Calculated properties

Formula  Symmetry  Theory  Remark  Result
CaPd3B  #99  SevenNet-l3i5 (machine-learned potential)  without LO-TO splitting  highest Γ-point phonon frequency 517 cm-1
Ruddlesden-Popper dibarium stannate  #139  optB88-vdW  -  computed min. direct gap 2.929 eV